| crystal | space group | method | result |
|---|---|---|---|
| tetragonal BaReO4 | I41/a | r²SCAN | Re spin moment magnitude (with SOC) 0.30 μB |
| tetragonal MnFePt6 | P4/mmm | r²SCAN | d(log moment)/d(log volume) 0.43; bulk modulus 238 GPa |